| Formula | Case | Functional | Remark | Result |
|---|---|---|---|---|
| CH3-capped (101) facet of SiO2 in the α-cristobalite phase with 4.9 Si–CH3 bonds per nm² | N atom (in C2H6N; bonded to 2 C, and to Si of the surface) of reacted Sn(NMe2)4 (split into C7H21N3Sn (with CH3 from the slab, with no bond to the surface) and C2H6N (on Si)), coverage = 0.61/nm2 | r²SCAN+rVV10 | other products may be lower | shortest bond length N-C 1.44 Å; longest bond length N-C 1.46 Å; bond length N-Si (to the surface) 1.70 Å; height above the adsorbate-free surface's top heavy atom -0.5 Å |
| H interstitial in amorphous InGaZnO4 (cooling rate 3 K/ps) | - | HSE06 (relaxed in HSE06) | a learned potential made the glass; the activation energy is too high, to judge by measurements | standard deviation over samples of the long-range migration barrier from the deepest site (charge +1) 0.17 eV |